Crystal & Symmetry & Case & Theory & Result \\
\hline
thallium indium disulfide (TlInS2) & R-3m, No. 166 & (10-17) surface plane & r2SCAN & specific surface energy 0.27 J/m² \\
Ge2Te3 & P1 & - & r²SCAN+rVV10 & aa component of the lattice thermal conductivity tensor at 300 K (BTE with r2SCAN force constants) 0.47 W/mK; component of the lattice thermal conductivity tensor along b at 300 K (DFT-r2SCAN, BTE) 0.56 W/mK; phonon thermal conductivity along the c axis at 300 K from r2SCAN Boltzmann transport calculations 0.28 W/mK; phonon mean free path at 50% cumulative lattice thermal conductivity at 300 K (BTE, r2SCAN) 14.8 nm; directionally averaged lattice thermal conductivity κl at 300 K for a monoisotopic composition (Peierls–Boltzmann equation, r2SCAN) 0.43 W/mK; τ_4ph⁻¹/τ_tot⁻¹ for heat-carrying modes (r2SCAN-BTE, T = 300 K) 21.0 % \\
Cs2PbTe4 & Pnma, No. 62 & - & r²SCAN+rVV10 & atomic volume 42.1 Å³ per atom \\
ZnBeSi2N4 & I-4 & - & r2SCAN & E_f -1.13 eV per atom \\